We ran rev-vdW-DF2 on the decomposition SiF3* → SiF2* + F* over Si-terminated PtSi(011), indexed with b < a < c and found that its d(Si–F) at the transition state for the bond being cleaved is 2.44 Å, its TS imaginary mode frequency with a frozen slab (absolute value) is 48 cm^-1, its net charge on the adsorbate at the saddle point (Bader partitioning) is -0.36 e and its ZPE correction to E_a,fwd is -0.04 eV.